r²SCAN predicts that Ba2CuTeO6 (I4/mmm) (at 300 K) has a lattice heat conductivity of 3.8 W/m-K, a phonon thermal conductivity of the isotopically pure crystal of 3.8 W/m-K, a lattice thermal conductivity at a crystallite size of 100 nm of 3.1 W/m-K, a lattice component of thermal diffusivity of 1.5 mm²/s, a C_V of 2.51 MJ/(m³ K) and a heat-capacity-weighted anharmonic phonon linewidth as a percentage of frequency of 3.0.

r²SCAN predicts that Cu2HgSnSeS3 (Cm) (at 300 K) has a κ_ph ∥ a of 1.9 W/m-K, a lattice contribution to the b-axis thermal conductivity of 2.0 W/m-K and a lattice thermal conductivity along [001] of 1.6 W/m-K.

r²SCAN+rVV10 gives SnGa4Sb2Se (I-42m, No. 121) (600 K) a lattice heat conductivity of 4.9 W/m-K, a phonon thermal conductivity of the isotopically pure crystal of 4.9 W/m-K, a lattice thermal conductivity at a crystallite size of 100 nm of 2.8 W/m-K, a lattice component of thermal diffusivity of 3.3 mm²/s, a C_V of 1.49 MJ/(m³ K) and a heat-capacity-weighted anharmonic phonon linewidth as a percentage of frequency of 2.0.

r²SCAN predicts that FeAs2 (Pnnm, No. 58) (300 K) has a lattice heat conductivity of 38 W/m-K, a phonon thermal conductivity of the isotopically pure crystal of 38 W/m-K, a lattice thermal conductivity at a crystallite size of 100 nm of 23 W/m-K, a lattice component of thermal diffusivity of 15 mm²/s, a C_V of 2.49 MJ/(m³ K) and a heat-capacity-weighted anharmonic phonon linewidth as a percentage of frequency of 0.29.

r²SCAN+U gives Ni3Ag2F8 (C2/m, No. 12) (300 K) a lattice heat conductivity of 1.9 W/m-K, a phonon thermal conductivity of the isotopically pure crystal of 1.9 W/m-K, a lattice thermal conductivity at a crystallite size of 100 nm of 1.6 W/m-K, a lattice component of thermal diffusivity of 0.72 mm²/s, a C_V of 2.65 MJ/(m³ K) and a heat-capacity-weighted anharmonic phonon linewidth as a percentage of frequency of 3.8.

r²SCAN predicts that MgCu2O4 (R3m, No. 160) (600 K) has a κ_ph ∥ a of 6.1 W/m-K, a lattice contribution to the b-axis thermal conductivity of 6.1 W/m-K and a lattice thermal conductivity along [001] of 5.3 W/m-K.

r²SCAN+rVV10 gives WSeS (P-3m1, No. 164) (600 K) a lattice heat conductivity of 35 W/m-K, a phonon thermal conductivity of the isotopically pure crystal of 38 W/m-K, a lattice thermal conductivity at a crystallite size of 100 nm of 16 W/m-K, a lattice component of thermal diffusivity of 17 mm²/s, a C_V of 2.08 MJ/(m³ K) and a heat-capacity-weighted anharmonic phonon linewidth as a percentage of frequency of 0.40.

r²SCAN gives WNbSr2N5 (Cmc21, No. 36) (600 K) a lattice heat conductivity of 2.3 W/m-K, a phonon thermal conductivity of the isotopically pure crystal of 2.3 W/m-K, a lattice thermal conductivity at a crystallite size of 100 nm of 2.0 W/m-K, a lattice component of thermal diffusivity of 0.92 mm²/s, a C_V of 2.53 MJ/(m³ K) and a heat-capacity-weighted anharmonic phonon linewidth as a percentage of frequency of 4.5.

r²SCAN+rVV10 predicts that In2ZnTe3S (P1, No. 1) (600 K) has a lattice heat conductivity of 1.9 W/m-K, a phonon thermal conductivity of the isotopically pure crystal of 1.9 W/m-K, a lattice thermal conductivity at a crystallite size of 100 nm of 1.3 W/m-K, a lattice component of thermal diffusivity of 1.5 mm²/s, a C_V of 1.32 MJ/(m³ K) and a heat-capacity-weighted anharmonic phonon linewidth as a percentage of frequency of 3.8.

r²SCAN gives LaAlB2O6 (R-3, No. 148) (600 K) a lattice heat conductivity of 3.1 W/m-K, a phonon thermal conductivity of the isotopically pure crystal of 3.1 W/m-K, a lattice thermal conductivity at a crystallite size of 100 nm of 2.7 W/m-K, a lattice component of thermal diffusivity of 0.93 mm²/s, a C_V of 3.30 MJ/(m³ K) and a heat-capacity-weighted anharmonic phonon linewidth as a percentage of frequency of 5.0.

r²SCAN gives Bi2TbO4Cl (P4/mmm, No. 123) (300 K) a κ_ph ∥ a of 9.6 W/m-K, a lattice contribution to the b-axis thermal conductivity of 9.6 W/m-K and a lattice thermal conductivity along [001] of 1.2 W/m-K.

r²SCAN gives ST12 Ge (600 K) a κ_ph ∥ a of 9.1 W/m-K, a lattice contribution to the b-axis thermal conductivity of 9.1 W/m-K and a lattice thermal conductivity along [001] of 6.5 W/m-K.